SrHfO3 in Imma, -1.5% biaxial strain in the (001) plane / PBE / longest distance from O to its first shell of neighbours: 2.093 Å / strain normal to the (001) plane: 0.953 %
BaTiO3 in Amm2, +1.2% biaxial strain in the (001) plane / PBEsol / longest distance from O to its first shell of neighbours: 2.011 Å / strain normal to the (001) plane: -0.564 %
SnWO5 in Pm, -0.8% biaxial strain in the (001) plane / PBEsol / longest distance from O to its first shell of neighbours: 2.171 Å / strain normal to the (001) plane: 0.266 %
BaSrRu2O6 in Amm2, +0.5% uniaxial strain along [100] / PBE / longest distance from O to its first shell of neighbours: 2.070 Å / mean transverse strain: -0.162 %
orthorhombic Ba2SrTi3O9 in Cmmm, -3% biaxial strain in the (001) plane / PBEsol / longest distance from O to its first shell of neighbours: 2.019 Å / strain normal to the (001) plane: 2.225 %
monoclinic TaNbO4 in P2_1/c, +1.5% uniaxial strain along [100] / r²SCAN / longest distance from O to its first shell of neighbours: 2.106 Å / mean transverse strain: -0.586 %
orthorhombic TaNb3O8 in Cmmm / PBEsol / longest distance from O to its first shell of neighbours: 2.089 Å
monoclinic ZrO2 in P2_1/c, at 8 GPa / PBEsol / longest distance from O to its first shell of neighbours: 2.190 Å / change in volume: -5.271 %
alpha-CoSO4 / PBE / longest distance from O to its first shell of neighbours: 1.515 Å
ScAlO3 perovskite in Pnma / PBEsol / longest distance from O to its first shell of neighbours: 2.311 Å
orthorhombic Ta2O5 in Cmmm, -1% uniaxial strain along [010] / PBE / longest distance from O to its first shell of neighbours: 2.204 Å / mean transverse strain: 0.282 %
wurtzite-derived β-CuGaO2, -1% biaxial strain in the (100) plane / PBEsol / longest distance from O to its first shell of neighbours: 1.945 Å / strain normal to the (100) plane: 1.279 %
orthorhombic Li2MnSiO4 in Fmm2, +0.5% biaxial strain in the (100) plane / PBEsol / longest distance from O to its first shell of neighbours: 1.653 Å / strain normal to the (100) plane: -0.359 %
orthorhombic LiBiTeO6 in Imma, +0.5% biaxial strain in the (001) plane / r²SCAN / longest distance from O to its first shell of neighbours: 2.097 Å / strain normal to the (001) plane: -0.381 %
orthorhombic Sn2SiGeO8 in Immm, -1.5% biaxial strain in the (001) plane / PBEsol / longest distance from O to its first shell of neighbours: 2.086 Å / strain normal to the (001) plane: 0.391 %
monoclinic YScGa2O6 in P2_1/c, -1% biaxial strain in the (001) plane / PBEsol / longest distance from O to its first shell of neighbours: 2.238 Å / strain normal to the (001) plane: 1.321 %
orthorhombic CdSn5O6 in Pmm2, -3% biaxial strain in the (001) plane / PBE+D3(BJ) / longest distance from O to its first shell of neighbours: 2.687 Å / strain normal to the (001) plane: 1.376 %
monoclinic Na2CaSnO4 in C2/m, +1.6% biaxial strain in the (010) plane / PBEsol / longest distance from O to its first shell of neighbours: 2.721 Å / strain normal to the (010) plane: -0.594 %
orthorhombic Na2PtO3 in Fddd, -1% biaxial strain in the (001) plane / PBE / longest distance from O to its first shell of neighbours: 2.410 Å / strain normal to the (001) plane: 0.633 %
orthorhombic MgZn3O4 in Amm2, +1.5% uniaxial strain along [001] / PBE / longest distance from O to its first shell of neighbours: 2.053 Å / mean transverse strain: -0.416 %
orthorhombic IrMoO5 in Amm2, +0.8% biaxial strain in the (001) plane / PBEsol / longest distance from O to its first shell of neighbours: 2.044 Å / strain normal to the (001) plane: -0.341 %
monoclinic SnGeSi2O8 in Pm, -1% biaxial strain in the (001) plane / PBEsol / longest distance from O to its first shell of neighbours: 2.088 Å / strain normal to the (001) plane: 1.070 %
orthorhombic ScSn2BiO6 in Imm2, -3% biaxial strain in the (001) plane / PBE / longest distance from O to its first shell of neighbours: 2.219 Å / strain normal to the (001) plane: 4.756 %
monoclinic SiO2 in C2, -2% uniaxial strain along [010] / PBEsol / longest distance from O to its first shell of neighbours: 1.640 Å / mean transverse strain: 0.614 %